{"compound": "dissociative electron ionisation of an isolated CF₃CF=CH₂ molecule into H⁺, neutral CF₃CFCH and 2 outgoing electrons", "system": "parent molecule: 2,3,3,3-tetrafluoropropene", "method": "B2GP-PLYP-D3(BJ)//ωB97X-D3(BJ)", "remark": "this method's mean absolute error is over its lab check's limit", "thermochemical threshold energy at 0 K [eV]": 18.46}
{"compound": "the gas-phase dissociative ionization e⁻ + AsH2(SiMe3) → AsH2⁺ + SiMe3 + 2 e⁻", "method": "B2GP-PLYP-D3(BJ)//ωB97X-D3(BJ)", "remark": "not checked against measurements", "thermochemical threshold energy at 0 K [eV]": 12.29}
{"compound": "the gas-phase dissociative electron attachment e⁻ + HfI4 → HfI3⁻ + I", "method": "PBE0-D3(BJ)//ωB97X-D3(BJ)", "remark": "not checked against measurements; a ground state's spin is unsure", "thermochemical threshold energy at 0 K [eV]": 2.34}
{"compound": "gas-phase dissociative ionization e⁻ + SnMe2(OH) → SnMe2 + OH⁺ + 2 e⁻", "method": "CCSD(T)//ωB97X-D3(BJ)", "remark": "not checked against measurements", "thermochemical threshold energy at 0 K [eV]": 15.75}
{"compound": "polar dissociation of an isolated ScCl₂(NCO) molecule to ScCl₂⁺ and NCO⁻ by electron impact", "method": "ωB97M-V//ωB97X-D3(BJ)", "remark": "not checked against measurements", "thermochemical threshold energy at 0 K [eV]": 8.82}
{"compound": "gas-phase dissociative ionization e⁻ + SiHMe2Cl → SiMe2Cl + H⁺ + 2 e⁻", "method": "B2GP-PLYP-D3(BJ)//ωB97X-D3(BJ)", "remark": "not checked against measurements", "thermochemical threshold energy at 0 K [eV]": 17.45}
{"compound": "gas-phase ion-pair formation e⁻ + AuMe3(PMe3) → AuMe2(PMe3)⁺ + CH3⁻ + e⁻", "method": "ωB97M-V//ωB97X-D3(BJ)", "remark": "not checked against measurements", "thermochemical threshold energy at 0 K [eV]": 8.25}
{"compound": "gas-phase dissociative ionization e⁻ + AlMe(AsH3) → AlMe⁺ + AsH3 + 2 e⁻", "method": "ωB97M-V//ωB97X-D3(BJ)", "remark": "not checked against measurements", "thermochemical threshold energy at 0 K [eV]": 7.80}
{"compound": "gas-phase dissociative ionization e⁻ + CuCl(vtms) → CuCl + SiMe3(vinyl)⁺ + 2 e⁻", "system": "vtms: vinyltrimethylsilane", "method": "ωB97M-V//ωB97X-D3(BJ)", "remark": "not checked against measurements", "thermochemical threshold energy at 0 K [eV]": 10.83}
{"compound": "electron-attachment-induced fragmentation of vapor-phase RhBr₃ into RhBr₂⁻ and neutral Br", "method": "r2SCAN-D4//ωB97X-D3(BJ)", "remark": "not checked against measurements; a ground state's spin is unsure", "thermochemical threshold energy at 0 K [eV]": -1.27}
{"compound": "gas-phase dissociative electron attachment e⁻ + MoCl3(OiPr) → MoCl3⁻ + OiPr", "method": "r2SCAN-D4//ωB97X-D3(BJ)", "remark": "not checked against measurements", "thermochemical threshold energy at 0 K [eV]": 1.18}
{"compound": "gas-phase dissociative ionization e⁻ + Zn(NHtBu)2 → Zn(NHtBu)⁺ + NHtBu + 2 e⁻", "method": "r2SCAN-D4//ωB97X-D3(BJ)", "remark": "not checked against measurements", "thermochemical threshold energy at 0 K [eV]": 10.57}
{"compound": "the gas-phase ion-pair formation e⁻ + CaCl → Ca⁺ + Cl⁻ + e⁻", "method": "CCSD(T)//ωB97X-D3(BJ)", "remark": "not checked against measurements", "thermochemical threshold energy at 0 K [eV]": 6.68}
{"compound": "gas-phase dissociative electron attachment e⁻ + TiCl3(OMe) → TiCl3 + OCH3⁻", "method": "ωB97M-V//ωB97X-D3(BJ)", "remark": "not checked against measurements; unsure, as CCSD(T) disagrees", "thermochemical threshold energy at 0 K [eV]": 2.35}
{"compound": "gas-phase dissociative ionization e⁻ + SiH3(OPh) → SiH3 + OPh⁺ + 2 e⁻", "method": "PBE0-D3(BJ)//ωB97X-D3(BJ)", "remark": "not checked against measurements", "thermochemical threshold energy at 0 K [eV]": 12.42}
{"compound": "gas-phase ion-pair formation e⁻ + Ge(NMe2)2 → Ge(NMe2)⁺ + NMe2⁻ + e⁻", "method": "B2GP-PLYP-D3(BJ)//ωB97X-D3(BJ)", "remark": "not checked against measurements", "thermochemical threshold energy at 0 K [eV]": 8.86}
{"compound": "the gas-phase dissociative electron attachment e⁻ + GeH3(vinyl) → GeH3 + C2H3⁻", "method": "CCSD(T)//ωB97X-D3(BJ)", "remark": "not checked against measurements", "thermochemical threshold energy at 0 K [eV]": 2.99}
{"compound": "the gas-phase dissociative ionization e⁻ + Ru(EtCp)(dmpd) → Ru(dmpd) + EtCp⁺ + 2 e⁻", "system": "dmpd: 2,4-dimethylpentadienyl", "method": "r2SCAN-D4//ωB97X-D3(BJ)", "remark": "not checked against measurements; a ground state's spin is unsure", "thermochemical threshold energy at 0 K [eV]": 12.96}
{"compound": "electron-attachment-induced fragmentation of vapor-phase TeHBr into TeH⁻ and neutral Br", "method": "ωB97M-V//ωB97X-D3(BJ)", "remark": "not checked against measurements", "thermochemical threshold energy at 0 K [eV]": -0.04}
{"compound": "gas-phase dissociative ionization e⁻ + Mn(MeCp)(CO)2 → Mn(CO)2⁺ + MeCp + 2 e⁻", "method": "ωB97M-V//ωB97X-D3(BJ)", "remark": "not checked against measurements; a ground state's spin is unsure", "thermochemical threshold energy at 0 K [eV]": 9.86}
{"compound": "gas-phase dissociative ionization e⁻ + GeF4(NMe3) → GeF4⁺ + NMe3 + 2 e⁻", "method": "ωB97M-V//ωB97X-D3(BJ)", "remark": "not checked against measurements", "thermochemical threshold energy at 0 K [eV]": 15.69}
{"compound": "gas-phase ion-pair formation e⁻ + Ru(PhEt)(C4H6) → Ru(C4H6)⁻ + PhEt⁺ + e⁻", "system": "PhEt: ethylbenzene, ligand: butadiene", "method": "r2SCAN-D4//ωB97X-D3(BJ)", "remark": "not checked against measurements", "thermochemical threshold energy at 0 K [eV]": 11.14}
{"compound": "the gas-phase dissociative ionization e⁻ + CH2ClCH2Cl → CH2ClCHCl⁺ + H + 2 e⁻", "system": "parent molecule: 1,2-dichloroethane", "method": "r2SCAN-D4//ωB97X-D3(BJ)", "thermochemical threshold energy at 0 K [eV]": 12.08}
{"compound": "gas-phase dissociative ionization e⁻ + Zr(MeCp)2(OMe) → Zr(MeCp)2⁺ + OCH3 + 2 e⁻", "method": "PBE0-D3(BJ)//ωB97X-D3(BJ)", "remark": "not checked against measurements", "thermochemical threshold energy at 0 K [eV]": 9.62}
{"compound": "gas-phase dissociative electron attachment e⁻ + BMe2(NH2) → BMe2⁻ + NH2", "method": "B2GP-PLYP-D3(BJ)//ωB97X-D3(BJ)", "remark": "not checked against measurements", "thermochemical threshold energy at 0 K [eV]": 5.80}
{"compound": "gas-phase dissociative electron attachment e⁻ + ZnMe(hmds) → ZnMe + hmds⁻", "system": "hmds: bis(trimethylsilyl)amido", "method": "ωB97M-V//ωB97X-D3(BJ)", "remark": "not checked against measurements", "thermochemical threshold energy at 0 K [eV]": 1.47}
{"compound": "the gas-phase dissociative electron attachment e⁻ + BCl3(thf) → BCl2(thf)⁻ (rearranged) + Cl", "system": "thf: tetrahydrofuran", "method": "B2GP-PLYP-D3(BJ)//ωB97X-D3(BJ)", "remark": "not checked against measurements", "thermochemical threshold energy at 0 K [eV]": 3.57}
{"compound": "gas-phase dissociative electron attachment e⁻ + IrCp(C2H4)(CO) → IrCp(CO)⁻ + C2H4", "method": "ωB97M-V//ωB97X-D3(BJ)", "remark": "not checked against measurements", "thermochemical threshold energy at 0 K [eV]": 1.05}
{"compound": "the gas-phase dissociative electron attachment e⁻ + GeH2(OMe) → GeH(OMe) + H⁻", "method": "B2GP-PLYP-D3(BJ)//ωB97X-D3(BJ)", "remark": "not checked against measurements", "thermochemical threshold energy at 0 K [eV]": 1.20}
{"compound": "gas-phase dissociative electron attachment e⁻ + Rh(EtCp)(CO)2 → Rh(CO)2⁻ + EtCp", "method": "B2GP-PLYP-D3(BJ)//ωB97X-D3(BJ)", "remark": "not checked against measurements", "thermochemical threshold energy at 0 K [eV]": 1.60}
{"compound": "gas-phase dissociative electron attachment e⁻ + InCl(NMe2)2 → In(NMe2)2 + Cl⁻", "method": "B2GP-PLYP-D3(BJ)//ωB97X-D3(BJ)", "remark": "not checked against measurements", "thermochemical threshold energy at 0 K [eV]": 0.47}
{"compound": "IrOCl₂ + Cl⁻ channel of DEA to gaseous IrOCl₃", "method": "PBE0-D3(BJ)//ωB97X-D3(BJ)", "remark": "not checked against measurements", "thermochemical threshold energy at 0 K [eV]": -1.42}